Computed values

PBEsol predicts that S substituting for As (S_As) in Al2PAs (space group P-6m2, No. 187) (1 in every 9 substituted) has a ΔE_sub of -1.40 eV.
PBEsol gives a neutral In vacancy (10-fold site) in In10Sn4Bi (space group I4/m) (30-atom cell, from the pure elements) (remark: doubtful) a defect formation enthalpy ΔH_f of 0.08 eV.
PBEsol predicts that a Mn2CrCGe(100) slab (space group I4/mcm, No. 140) (10.4 Å thick) has an average nearest-neighbor distance ⟨d_NN⟩ of 1.997 Å, a film thickness measured between the outermost atomic centers of 9.424 Å and a shortest interatomic contact of 1.822 Å.
MACE-MPA-0+D3(BJ) (machine-learned potential) gives HgAsP (space group R3m) (remark: without LO-TO splitting) a highest-frequency Γ mode without LO–TO splitting of 322 1/cm.